LAK on r²SCAN geometries run on non-crystalline In-Zn oxide of metal composition In:Zn = 1:2, Zn atom (neighbours O at 1.91, 1.96, 2.01 and 2.01 Å; nearest metal In at 2.86 Å; 2.46 Å from the defect) at interstitial H (charge +1; as a hydroxyl; nearest metals Zn at 2.4 Å, Zn at 2.5 Å, Zn at 2.6 Å, In at 2.7 Å and Zn at 3.0 Å) (remark: such values missed their lab check; a learned potential made the glass) finished: quadrupole coupling C_Q of ⁶⁷Zn = -17.4 MHz, field-gradient asymmetry η = 0.85
r2SCAN run on non-crystalline In-Zn oxide of metal composition In:Zn = 1:5, Zn atom (bonded to 4 O; 3.83 Å from the defect) at interstitial H (charge -1; as H on metal; nearest metals Zn at 1.6 Å, Zn at 1.7 Å, Zn at 2.9 Å, Zn at 3.2 Å and Zn at 3.2 Å) (remark: such values missed their lab check; a learned potential made the glass; usually not the lowest form at this charge; includes a lasting rearrangement of the glass) finished: quadrupole coupling C_Q of ⁶⁷Zn = 19.7 MHz, field-gradient asymmetry η = 0.10
LAK on r²SCAN geometries run on non-crystalline In–Ga–Zn oxide with [In]:[Ga]:[Zn] = 2:1:3, Zn atom (neighbours O at 1.90, 1.91, 2.04, 2.19 and 2.43 Å; nearest metal Zn at 2.58 Å; 2.49 Å from the defect) at interstitial H (charge +1; as a hydroxyl; nearest metals Zn at 2.4 Å, Zn at 2.5 Å, In at 2.5 Å, Ga at 2.7 Å and In at 2.7 Å) (remark: such values missed their lab check; a learned potential made the glass; includes a lasting rearrangement of the glass) finished: quadrupole coupling C_Q of ⁶⁷Zn = 28.9 MHz, field-gradient asymmetry η = 0.66
r2SCAN run on non-crystalline In–Ga–Zn oxide with [In]:[Ga]:[Zn] = 1:4:1, Zn atom (bonded to 4 O; 3.91 Å from the defect) at an O vacancy holding two H (charge +2; as one H on metal and a hydroxyl; the missing O was bonded to 1 In, 1 Ga and 2 Zn; nearest metals Zn at 1.9 Å, Zn at 2.0 Å, Ga at 2.2 Å, In at 2.4 Å and Ga at 3.5 Å) (remark: such values missed their lab check; a learned potential made the glass; the structure isn't a minimum in HSE06) finished: quadrupole coupling C_Q of ⁶⁷Zn = -26.4 MHz, field-gradient asymmetry η = 0.42
r²SCAN with semicore states run on non-crystalline Ga-Zn oxide of metal composition Ga:Zn = 1:2, Zn atom (bonded to 4 O at 1.92 to 1.98 Å) (the lower in coupling of 2 such), no defects, quench #6 (remark: such values missed their lab check; a learned potential made the glass) finished: quadrupole coupling C_Q of ⁶⁷Zn = 7.7 MHz
r2SCAN run on amorphous In-Zn oxide (In:Zn = 5:1), Zn atom (bonded to 4 O; 3.05 Å from the defect) at an O vacancy (charge +2; the missing O was bonded to 3 In; nearest metals In at 2.1 Å, In at 2.1 Å, In at 2.7 Å, Zn at 3.0 Å and In at 3.8 Å) (remark: such values missed their lab check; a learned potential made the glass) finished: quadrupole coupling C_Q of ⁶⁷Zn = -22.8 MHz, field-gradient asymmetry η = 0.34
r2SCAN run on non-crystalline Ga-Zn oxide of metal composition Ga:Zn = 1:5, Zn atom (bonded to 4 O; 3.88 Å from the defect) at interstitial H (charge -1; as H on metal; nearest metals Zn at 1.6 Å, Ga at 2.6 Å, Zn at 2.7 Å, Zn at 3.0 Å and Ga at 3.0 Å) (remark: such values missed their lab check; a learned potential made the glass; usually not the lowest form at this charge; includes a lasting rearrangement of the glass) finished: quadrupole coupling C_Q of ⁶⁷Zn = 27.7 MHz, field-gradient asymmetry η = 0.31
LAK on r²SCAN geometries run on non-crystalline In–Ga–Zn oxide with [In]:[Ga]:[Zn] = 1:1:4, Zn atom (bonded to 4 O; 3.61 Å from the defect) at interstitial H (charge +1; as a hydroxyl; nearest metals Zn at 2.4 Å, Zn at 2.4 Å, Zn at 2.4 Å, Zn at 2.6 Å and In at 2.7 Å) (remark: such values missed their lab check; a learned potential made the glass; includes a lasting rearrangement of the glass) finished: quadrupole coupling C_Q of ⁶⁷Zn = 22.1 MHz